Simulation summary

| compound | system | functional | Si-Cl bond length in the transition state (breaking bond) [Å] | imaginary frequency of the transition state (magnitude, rigid slab) [cm⁻¹] | net atomic Bader charges summed over the adsorbate in the transition state [e] | zero-point energy correction to the forward activation energy [eV] |
|---|---|---|---|---|---|---|
| the reaction SiH2Cl2* → SiH2Cl* + Cl* on Ni/Si-terminated NiSi(111) precovered with 6.9 Cl per nm² | 1.16 nm² cell | rev-vdW-DF2 | 2.62 | 152 | -0.31 | -0.01 |
| Si2Cl6* → SiCl2SiCl3* + Cl* on Co/Si-terminated CoSi(100) with 1.9 EtCp/nm² preadsorbed | periodic surface cell of 1.56 square nanometres | rev-vdW-DF2 | 2.87 | 54 | -0.82 | -0.01 |